formula	system	theory	remark	⁶⁷Zn quadrupole coupling constant (C_Q) [MHz]
amorphous multicomponent oxide with In, Ga and Zn cations in a mole ratio of 2:1:2	Zn atom (bonded to 4 O; 3.51 Å from the defect) at interstitial H (charge -1; as H on metal; nearest metals Zn at 1.7 Å, Zn at 1.8 Å, In at 3.0 Å, Ga at 3.0 Å and In at 3.2 Å)	HSE06 on r2SCAN geometries	such values missed their lab check; a learned potential made the glass; usually not the lowest form at this charge; the sign means little, as η is near 1	-20.9